Calculated properties

DFT-HSE06 gives CaCdSi2N4 [I-4] (on the lattice of CaZnSi2N4) a calculated electronic band gap of 3.9 eV.
HISS predicts that MnAu2Ga [Fm-3m] (uniaxially strained by +1.2% along [110]) has a calculated electronic band gap of 0.0 eV.